Computed values

PET-MAD, on structures that it relaxed and DFT didn't predicts that the (10-11) surface of Mo3Se4 (R-3) (remark: on (10−11), O next to Mo, H to Se) has a dissociative adsorption barrier of gas-phase H2O (MLIP, on MLIP-relaxed structures) of 0.29 eV, an energy barrier for H2O(ads) dissociation from a machine learning force field (MLFF), with structures optimised by the same model of 1.13 eV, a MLIP transition-state energy for H2O dissociation on MLIP-relaxed structures of 0.29 eV and an E_ads(dissociated H2O, adjacent fragments, MLIP//MLIP) of 0.24 eV.
PET-MAD, on structures that it relaxed and DFT didn't predicts that the (001) surface of Zr2Nb2C3 (C2/m) (remark: on (001), with the saddle 0.78 eV below the gas) has a dissociative adsorption barrier of gas-phase H2O (MLIP, on MLIP-relaxed structures) of 0.00 eV.
PET-MAD, on structures that it relaxed and DFT didn't predicts that the AlTi3N(100) surface (Pm-3m) (remark: on the TiAl side of (100), with the saddle 0.29 eV below the gas) has a dissociative adsorption barrier of gas-phase H2O (MLIP, on MLIP-relaxed structures) of 0.00 eV.
PET-MAD, on structures that it relaxed and DFT didn't predicts that the (001) face of WGe2 (tungsten digermanide) (I4/mmm) (remark: on (001), next to Ge) has a dissociative adsorption barrier of gas-phase H2O (MLIP, on MLIP-relaxed structures) of 0.63 eV, an energy barrier for H2O(ads) dissociation from a machine learning force field (MLFF), with structures optimised by the same model of 0.78 eV, a MLIP transition-state energy for H2O dissociation on MLIP-relaxed structures of 0.63 eV and an E_ads(dissociated H2O, adjacent fragments, MLIP//MLIP) of -0.16 eV.
PET-MAD, on structures that it relaxed and DFT didn't predicts that the Ir3Hf2Ca(001) surface (P4/mmm) (remark: on (001)) has a dissociative adsorption barrier of gas-phase H2O (MLIP, on MLIP-relaxed structures) of 0.00 eV.
PET-MAD, on structures that it relaxed and DFT didn't gives the GaCo8Hf3(0001) surface (R-3m) (remark: on (0001), with the saddle 0.94 eV below the gas) a dissociative adsorption barrier of gas-phase H2O (MLIP, on MLIP-relaxed structures) of 0.00 eV.
PET-MAD, on structures that it relaxed and DFT didn't gives the PdFe3As8(110) surface (P2/m) (remark: on (110), O next to Fe, H to As) a dissociative adsorption barrier of gas-phase H2O (MLIP, on MLIP-relaxed structures) of 0.77 eV, an energy barrier for H2O(ads) dissociation from a machine learning force field (MLFF), with structures optimised by the same model of 1.23 eV, a MLIP transition-state energy for H2O dissociation on MLIP-relaxed structures of 0.772 eV and an E_ads(dissociated H2O, adjacent fragments, MLIP//MLIP) of 0.36 eV.
PET-MAD, on structures that it relaxed and DFT didn't gives the (111) face of auricupride (AuCu3) (remark: on (111), O next to Cu, H to Au and Cu) a dissociative adsorption barrier of gas-phase H2O (MLIP, on MLIP-relaxed structures) of 0.69 eV, an energy barrier for H2O(ads) dissociation from a machine learning force field (MLFF), with structures optimised by the same model of 1.06 eV and a MLIP transition-state energy for H2O dissociation on MLIP-relaxed structures of 0.69 eV.
PET-MAD, on structures that it relaxed and DFT didn't gives the (0001) surface of Hf2SnC MAX phase (P63/mmc) (remark: on the Hf side of (0001), with the saddle 0.78 eV below the gas) a dissociative adsorption barrier of gas-phase H2O (MLIP, on MLIP-relaxed structures) of 0.00 eV.
PET-MAD, on structures that it relaxed and DFT didn't gives the GaRh4Ge3(10-11) surface (R3) (remark: on the first side of (10−11), O next to Ge, H to Rh) a dissociative adsorption barrier of gas-phase H2O (MLIP, on MLIP-relaxed structures) of 0.67 eV, an energy barrier for H2O(ads) dissociation from a machine learning force field (MLFF), with structures optimised by the same model of 1.11 eV, a MLIP transition-state energy for H2O dissociation on MLIP-relaxed structures of 0.67 eV and an E_ads(dissociated H2O, adjacent fragments, MLIP//MLIP) of 0.22 eV.
PET-MAD, on structures that it relaxed and DFT didn't predicts that the stannite-type copper zinc tin selenide(001) surface (remark: on (001), O next to Cu, H to Se) has a dissociative adsorption barrier of gas-phase H2O (MLIP, on MLIP-relaxed structures) of 1.55 eV, an energy barrier for H2O(ads) dissociation from a machine learning force field (MLFF), with structures optimised by the same model of 1.97 eV, a MLIP transition-state energy for H2O dissociation on MLIP-relaxed structures of 1.55 eV and an E_ads(dissociated H2O, adjacent fragments, MLIP//MLIP) of 1.37 eV.
PET-MAD, on structures that it relaxed and DFT didn't predicts that the perovskite calcium iridate(010) surface (remark: on the O side of (010), with the saddle 1.03 eV below the gas) has a dissociative adsorption barrier of gas-phase H2O (MLIP, on MLIP-relaxed structures) of 0.00 eV.
PET-MAD, on structures that it relaxed and DFT didn't gives the NiFe3P2(010) surface (Pmc21) (remark: on (010), with the saddle 0.20 eV below the gas) a dissociative adsorption barrier of gas-phase H2O (MLIP, on MLIP-relaxed structures) of 0.00 eV.
PET-MAD, on structures that it relaxed and DFT didn't gives the GaCu2Sc3(11-20) surface (P-3m1) (remark: on (11−20), with the saddle 0.99 eV below the gas) a dissociative adsorption barrier of gas-phase H2O (MLIP, on MLIP-relaxed structures) of 0.00 eV.
PET-MAD, on structures that it relaxed and DFT didn't gives the hexagonal perovskite barium nickel trioxide(10-10) surface (remark: on (10−10), with the saddle 0.23 eV below the gas) a dissociative adsorption barrier of gas-phase H2O (MLIP, on MLIP-relaxed structures) of 0.00 eV.